Computed values

formula & case & functional & remark & result \\
\hline
hydroxylated monoclinic ZrO2(-111), with 4.5 bridging OH per nm², carrying the product of Ru(acac)2(CO)2 → Ru(acac)(CO)2* + acac* & reaction Ru(acac)(CO)2* + H2 → RuH(CO)2* + Hacac, lateral cell area: 1.33 nm² & r2SCAN+rVV10 & not checked against measurements; a higher saddle may lie on the way; the precursor's own reaction is doubtful & activation energy E_a referenced to the adsorbed state 1.34 eV; apparent barrier (transition state vs. separated reactants) 1.26 eV \\
W (110), bare & reaction AlCl3 → AlCl2* + Cl* at a full inhibitor layer of butanethiol (bound by BuSH → C4H9S* + ½ H2; 6.1 per nm²), cell footprint 1.48 nm², gas pressure set to 10 Pa & transition-state theory on optB88-vdW//r2SCAN+rVV10 & not checked against measurements; from a constrained structure, not a true saddle; the inhibitors move aside, over an unknown barrier; the top may be a constrained point on the way into the layer; with estimated vibrations & Arrhenius activation energy of the reaction from the adsorbed state at 250 °C 3.05 eV; common logarithm of the forward reaction rate coefficient (per second, from the adsorbed state) at 250 °C -16.6; base-10 logarithm of the reverse rate coefficient in s⁻¹ at 250 °C -5.5; log10 of the reactive sticking coefficient at 250 °C -29.0 \\
Ge(100)-2×1:H, with a single H on every dimer atom & reaction Ge-H* + SiHCl3 → Ge-SiHCl2* + HCl, cell footprint 1.28 nm², gas pressure set to 10 Pa & transition-state theory on rev-vdW-DF2//r2SCAN+rVV10 & this method missed its lab check on sticking probabilities; with estimated vibrations & common logarithm of the forward reaction rate coefficient (per second, from the adsorbed state) at 250 °C -1.9 \\
bare Ru(0001) & tris(acetylacetonato)rhodium adsorbed on a full inhibitor layer of aniline (bound by aniline → C6H6N* + ½ H2; 1.9 per nm²), 1.57 nm² cell, gas at 10 Pa & transition-state theory on rev-vdW-DF2//r2SCAN+rVV10 & not checked against measurements; with estimated vibrations & log10 of the equilibrium fractional coverage by the intact molecule at 250 °C, ignoring reactions -7.9 \\
a-Si3N4 slab terminated by NH2 (4.3 nm⁻²) and NH (4.3 nm⁻²) & reaction N-H* + Ru(tmm)(CO)3 → N-Ru(CO)3(tmm·H)* (Ru(tmm)(CO)3 = tricarbonyl(trimethylenemethane)ruthenium) at a full inhibitor layer of pinacolborane (bound by HBpin + H* → BC6H12O2* + H2; 1.7 per nm²), less one molecule per cell,, lateral cell area: 1.16 nm² & r2SCAN+rVV10 & one patch of a glass that a learned potential made; the slab has a lower form & Bader charge of the reacting N atom at the transition state -1.56 e; Bader charge of the reacting H atom at the transition state 0.40 e; Bader charge of the reacting Ru atom at the transition state 0.93 e; Bader charge of the reacting C atom at the transition state -0.11 e \\
a-SiO2 slab with 4.1 surface OH per nm² & reaction O-H* + MoO2Cl2 → O-MoO2Cl* + HCl at a full inhibitor layer of (dimethylamino)dimethyl(octyl)silane (bound by SiMe2(nOct)(NMe2) + H* → SiC10H23* + C2H7N; 2.8 per nm²), less one molecule per cell,, lateral cell area: 1.45 nm² & r2SCAN+rVV10 & one patch of a glass that a learned potential made; the reference layer relaxed to a lower form; the slab has a lower form & Bader charge of the reacting Mo atom at the transition state 2.57 e; Bader charge of the reacting Cl atom at the transition state -0.53 e \\
p(2×2) asymmetric-dimer structure of clean Si0.5Ge0.5(100) & reaction Si3H8 → SiH(SiH3)2* + H*, cell footprint 1.22 nm², gas pressure set to 10 Pa & transition-state theory on rev-vdW-DF2//r2SCAN+rVV10 & this method missed its lab check on sticking probabilities; a lower path may exist; one random arrangement of the alloy & Arrhenius activation energy of the reaction from the adsorbed state at 250 °C 0.30 eV; common logarithm of the forward reaction rate coefficient (per second, from the adsorbed state) at 250 °C 8.7; base-10 logarithm of the reverse rate coefficient in s⁻¹ at 250 °C -3.7; log10 of the reactive sticking coefficient at 250 °C -2.3 \\
Mo (110), bare & reaction [C4H11O3Si]H* + MoCl5 → [C4H11O3Si]MoCl4* + HCl at a full inhibitor layer of butyltrihydroxysilane (bound by Si(nBu)(OH)3 → SiC4H11O3* + ½ H2; 5.2 per nm²), lateral cell area: 1.54 nm² & r2SCAN+rVV10 & an unconfirmed saddle; the reference layer relaxed to a lower form & reacting H-Cl distance at the transition state 1.31 Å; reacting Mo-O distance at the transition state 1.94 Å; reacting O-H distance at the transition state 1.96 Å; reacting Mo-Cl distance at the transition state 4.03 Å \\
disordered RuO2 layer on Ru(0001), with 3.8 OH per nm² (a model of ruthenium's native oxide) & bis(ethylcyclopentadienyl)ruthenium adsorbed on a full inhibitor layer of acetylacetone (enol) (bound by Hacac + OH* → C5H7O2* + H2O; 2.5 per nm²), less one molecule per cell,, 1.57 nm² cell & rev-vdW-DF2//r2SCAN+rVV10 & not checked against measurements; its electronic state is in doubt; one patch of a glass that a learned potential made & ΔE_ads for the molecularly adsorbed state (negative = stable) -1.11 eV \\
Si(100)-(2×1):OH,H (one pair per dimer, OH confined to one side of the dimer row) & reaction O-[C3H9Si]* + HfCl4 → O-HfCl3* + [C3H9Si]Cl at a full inhibitor layer of (dimethylamino)trimethylsilane (bound by SiMe3(NMe2) + H* → SiC3H9* + C2H7N; 3.4 per nm²), lateral cell area: 1.18 nm² & optB88-vdW//r2SCAN+rVV10 & not checked against measurements; from a constrained structure, not a true saddle & apparent barrier (transition state vs. separated reactants) 3.04 eV; activation energy E_a referenced to the adsorbed state 3.47 eV \\
amorphous Al2O3 with 7.2 F per nm² & reaction Hf(NEtMe)4 → Hf(NEtMe)3* + NEtMe* (Hf(NEtMe)4 = tetrakis(ethylmethylamido)hafnium), 2.22 nm² cell, gas at 10 Pa & transition-state theory on rev-vdW-DF2//r2SCAN+rVV10 & this method missed its lab check on sticking probabilities; one patch of a glass that a learned potential made; the slab has a lower form & base-10 logarithm of the reverse rate coefficient in s⁻¹ at 250 °C -6.4; log10 of the reactive sticking coefficient at 250 °C 0.0 \\
a-HfO2 slab with 6.7 surface OH per nm² & reaction O-H* + Hf(NMe2)4 → O-Hf(NMe2)3* + HNMe2 (Hf(NMe2)4 = tetrakis(dimethylamido)hafnium) at a full inhibitor layer of butyltrihydroxysilane (bound by Si(nBu)(OH)3 + OH* → SiC4H11O3* + H2O; 4.2 per nm²), less one molecule per cell,, cell footprint 1.19 nm², gas pressure set to 10 Pa & transition-state theory on rev-vdW-DF2//r2SCAN+rVV10 & not checked against measurements; one patch of a glass that a learned potential made; the inhibitors move aside, over an unknown barrier; the reference layer relaxed to a lower form; with estimated vibrations & log10(net TOF / s⁻¹) at 150 °C, without competing reactions -34.5; log10(net TOF / s⁻¹) at 250 °C, without competing reactions -29.0; log10(net TOF / s⁻¹) at 350 °C, without competing reactions -25.2 \\
bare TiN(100) & bis(ethylcyclopentadienyl)ruthenium adsorbed on a full inhibitor layer of 1,2-ethanedithiol (bound by ethanedithiol → C2H5S2* + ½ H2; 3.4 per nm²), less one molecule per cell,, 1.78 nm² cell, gas at 10 Pa & transition-state theory on rev-vdW-DF2//r2SCAN+rVV10 & not checked against measurements; the reference layer relaxed to a lower form; with estimated vibrations & log10 of the equilibrium fractional coverage by the intact molecule at 250 °C, ignoring reactions -5.2 \\
wurtzite CoO(0001) with 5.7 bridging OH per nm² (a model of cobalt's native oxide) & reaction O-H* + Hf(NMe2)4 → O-Hf(NMe2)3* + HNMe2 (Hf(NMe2)4 = tetrakis(dimethylamido)hafnium) at a full inhibitor layer of bis(dimethylamino)dimethylsilane (bound by SiMe2(NMe2)2 + H* → SiC4H12N* + C2H7N; 2.8 per nm²), 1.40 nm² cell, gas at 10 Pa & transition-state theory on optB88-vdW//r2SCAN+rVV10 & not checked against measurements; from a constrained structure, not a true saddle; the final products' energy is unknown; this method nearly closes the oxide's gap; with estimated vibrations & log10(net TOF / s⁻¹) at 150 °C, without competing reactions -66.4; log10(net TOF / s⁻¹) at 250 °C, without competing reactions -54.8; log10(net TOF / s⁻¹) at 350 °C, without competing reactions -46.8 \\
Cu (111), bare & reaction Ru(dmpd)2 → Ru(dmpd)* + dmpd* (Ru(dmpd)2 = bis(2,4-dimethylpentadienyl)ruthenium) at a full inhibitor layer of aniline (bound by aniline → C6H6N* + ½ H2; 5.4 per nm²), less one molecule per cell,, cell footprint 1.48 nm², gas pressure set to 10 Pa & transition-state theory on rev-vdW-DF2//r2SCAN+rVV10 & not checked against measurements; a surface atom is drawn up, over an unknown barrier; from a constrained structure, not a true saddle; the inhibitors move aside, over an unknown barrier; with estimated vibrations & common logarithm of the forward reaction rate coefficient (per second, from the adsorbed state) at 250 °C -17.7 \\
bare Co(0001) & reaction [C4H9S]* + CoCp2 → C5H5* + [C4H9S]Co(C5H5) (CoCp2 = bis(cyclopentadienyl)cobalt) at a full inhibitor layer of butanethiol (bound by BuSH → C4H9S* + ½ H2; 6.1 per nm²), 1.47 nm² cell, gas at 10 Pa & transition-state theory on optB88-vdW//r2SCAN+rVV10 & not checked against measurements; a structure isn't fully relaxed; an inhibitor lifts off the surface, over an unknown barrier; from a constrained structure, not a true saddle; its electronic state is in doubt; with estimated vibrations & Arrhenius activation energy of the reaction from the adsorbed state at 250 °C 4.70 eV; common logarithm of the forward reaction rate coefficient (per second, from the adsorbed state) at 250 °C -34.1 \\
amorphous WO3 with 4.1 OH per nm² (a model of tungsten's native oxide), carrying the product of O-H* + Ru(acac)2(CO)2 → O-Ru(acac)(CO)2* + Hacac & reaction Ru(acac)(CO)2* + H2 → RuH(CO)2* + Hacac, lateral cell area: 1.46 nm² & ωB97M-V//r2SCAN+rVV10 & not checked against measurements; one patch of a glass that a learned potential made; the precursor's own reaction is doubtful & reaction energy to the adsorbed products, relative to the separated reactants -0.12 eV; reaction energy including product desorption, relative to the separated reactants 0.64 eV; gaseous product desorption energy 0.76 eV \\
Rh (111), bare & reaction [C6H5N]H* + Hf(NMe2)4 → [C6H5N]Hf(NMe2)3* + HNMe2 (Hf(NMe2)4 = tetrakis(dimethylamido)hafnium) at a full inhibitor layer of aniline (bound by aniline → C6H6N* + ½ H2; 3.0 per nm²), lateral cell area: 0.99 nm² & optB88-vdW//r2SCAN+rVV10 & not checked against measurements; its electronic state is in doubt; r2SCAN+rVV10's magnetism here may be an artefact & apparent barrier (transition state vs. separated reactants) -0.63 eV; activation energy E_a referenced to the adsorbed state 0.70 eV; reaction energy to the adsorbed products, relative to the separated reactants -1.36 eV; reaction energy including product desorption, relative to the separated reactants -0.63 eV \\
OH-covered Cu2O(100) (5.6 bridging OH per nm²), a model for native Cu oxide & bis(ethylcyclopentadienyl)ruthenium adsorbed on a full inhibitor layer of 3-hexyne (bound by hexyne + H* → C6H11*; 2.8 per nm²), cell footprint 1.43 nm², gas pressure set to 10 Pa & transition-state theory on optB88-vdW//r2SCAN+rVV10 & not checked against measurements; with estimated vibrations & log10 of the equilibrium fractional coverage by the intact molecule at 250 °C, ignoring reactions -6.2 \\
bare C54-phase TiSi2(001) & reaction Ru(acac)3 → C15H20O6Ru* + H* (by C-H scission; Ru(acac)3 = tris(acetylacetonato)ruthenium), lateral cell area: 1.57 nm² & RPBE//r2SCAN+rVV10 & r2SCAN+rVV10 missed its lab check on barriers; crowded by its periodic images; other bonds change too; the adsorbed molecule has a nearly broken bond; the slab has a lower form & activation energy E_a referenced to the adsorbed state 1.12 eV \\
Ge(100)-(2×1), with one H on each dimer atom versus methylated amorphous SiO2 (a model of SiOCH), with 2.8 Si-CH3 and 1.4 OH per nm² & initial uptake of bis(ethylcyclopentadienyl)ruthenium with no inhibitor, gas-phase precursor at a pressure of 10 Pa & transition-state theory on optB88-vdW//r2SCAN+rVV10 (no better than guessing on published processes) & r2SCAN+rVV10 missed its lab check on sticking probabilities; first steps on ideal surfaces, not a film's selectivity; one patch of a glass that a learned potential made; the slab may have a lower form; this approach missed its lab check on selectivity; uptake on SiOCH may be too high & log10 of the uptake rate on H-terminated Ge normalized to that on SiOCH at 250 °C 0.8; log10 of the uptake rate on H-terminated Ge normalized to that on SiOCH at 350 °C 0.8 \\
Si(100)-(2×1), with one Cl on each dimer atom versus amorphous SiO2 with 4.1 OH per nm² & initial uptake of tricarbonyl(trimethylenemethane)ruthenium with no inhibitor, precursor at 10 Pa & transition-state theory on r2SCAN+rVV10 (no better than guessing on published processes) & this method missed its lab check on sticking probabilities; first steps on ideal surfaces, not a film's selectivity; one patch of a glass that a learned potential made; the limits are for a further step that takes 1 s or no time; the reference surface relaxed to a lower form; the slab has a lower form; this approach missed its lab check on selectivity & lower bound on log10 of the ratio of the uptake rate on Cl-terminated Si to that on SiO2 at 250 °C -11.0; lower bound on log10 of the ratio of the uptake rate on Cl-terminated Si to that on SiO2 at 350 °C -8.8; upper bound of log₁₀ of the uptake rate on chlorine-terminated silicon relative to SiO2 at 250 °C -9.5; upper bound of log₁₀ of the uptake rate on chlorine-terminated silicon relative to SiO2 at 350 °C -5.5 \\
clean WC(0001) (W-terminated) & reaction Ru(tmm)(CO)3 → Ru(tmm)(CO)2* + CO* (Ru(tmm)(CO)3 = tricarbonyl(trimethylenemethane)ruthenium), lateral cell area: 0.88 nm² & r2SCAN+rVV10 & - & Ru–C separation at the saddle point for the bond that breaks 2.65 Å; lower bound on the magnitude of the imaginary vibrational frequency at the transition state 53 cm⁻¹ \\
amorphous TiO2 with 4.1 OH per nm², carrying the product of O-H* + MoCp2H2 → O-MoH(C5H5)2* + H2 & H2 adsorbed, 1.46 nm² cell, gas at 10 Pa & transition-state theory on r2SCAN+rVV10 & not checked against measurements; one patch of a glass that a learned potential made & log10 of the equilibrium fractional coverage by the intact molecule at 250 °C, ignoring reactions -7.2 \\